Computed values

DFT (PBEsol) run on Ag9Au2Sb(001) slab (C2/m) finished: surface energy γ = 0.40 J/m^2
DFT (r2SCAN) run on LiLu2Pd(111) slab (Fm-3m) finished: surface energy γ = 1.04 J/m^2